Simulation summary

Within ωB97M-V//r2SCAN+rVV10, the reaction N-H* + MoO2Cl2 → N-MoO2Cl* + HCl at a full inhibitor layer of 1,2-ethanedithiol (bound by ethanedithiol + NH2* → C2H5S2* + NH3; 3.4 per nm²) on a-Si₃N₄ surface bearing 4.3 NH₂ groups and 4.3 NH groups per nm² (lateral cell area: 1.16 nm²) (remark: not checked against measurements; its edge-sharing tetrahedra may be unusually reactive; one patch of a glass that a learned potential made; the reference layer relaxed to a lower form; the slab has a lower form) is found to have a transition-state energy relative to the separated reactants of 0.80 eV, an activation energy from the adsorbed state of 1.56 eV, a reaction energy with the products still adsorbed, referenced to the separated reactants of 0.45 eV and a reaction energy between isolated reactants and isolated products of 0.42 eV.
The reaction Mo(NtBu)2(NMe2)2 → Mo(NtBu)2(NMe2)* + NMe2* (Mo(NtBu)2(NMe2)2 = bis(tert-butylimido)bis(dimethylamido)molybdenum) at a full inhibitor layer of 3-hexyne (bound by hexyne → C6H9* + ½ H2; 3.4 per nm²) on bare W(110) (1.48 nm² cell) was studied in optB88-vdW//r2SCAN+rVV10 (remark: not checked against measurements; a higher saddle may lie on the way), where its transition-state energy relative to the separated reactants equals 3.13 eV and its increase in TS energy caused by the inhibitor, relative to the uninhibited surface, each at its best site equals 7.92 eV.
Within optB88-vdW//r2SCAN+rVV10, the reaction O-H* + Ru(EtCp)(dmpd) → O-Ru(EtCp)* + Hdmpd (Ru(EtCp)(dmpd) = (2,4-dimethylpentadienyl)(ethylcyclopentadienyl)ruthenium) at a full inhibitor layer of bis(dimethylamino)dimethylsilane (bound by SiMe2(NMe2)2 + H* → SiC4H12N* + C2H7N; 0.7 per nm²) on SiOCH model surface of methylated a-SiO₂ (2.8 Si-CH₃/nm², 1.4 OH/nm²) (lateral cell area: 1.45 nm²) (remark: not checked against measurements; one patch of a glass that a learned potential made; the slab may have a lower form; the top may be a constrained point on the way into the layer) is found to have a transition-state energy relative to the separated reactants of 0.76 eV and an increase in TS energy caused by the inhibitor, relative to the uninhibited surface, each at its best site of 0.65 eV.
Within rev-vdW-DF2//r2SCAN+rVV10, the reaction Ru(tmm)(CO)3 → Ru(tmm)(CO)2* + CO* (Ru(tmm)(CO)3 = tricarbonyl(trimethylenemethane)ruthenium) at a full inhibitor layer of pivalic acid (bound by tBuCOOH → C5H9O2* + ½ H2; 3.8 per nm²), less one molecule per cell, on clean ruthenium (0001) surface (lateral cell area: 1.57 nm²) (remark: not checked against measurements; the inhibitors move aside, over an unknown barrier; the top may be a constrained point on the way into the layer) is found to have a transition-state energy relative to the separated reactants of 0.29 eV and an increase in TS energy caused by the inhibitor, relative to the uninhibited surface, each at its best site of 3.63 eV.